{"formula": "Sn5ZnSe3Te3", "sg": "P3m1", "xc": "PET-MAD-S 1.6 (machine-learned potential)", "lowest zone-center optical phonon frequency (negative if imaginary) [cm^-1]": 20.07}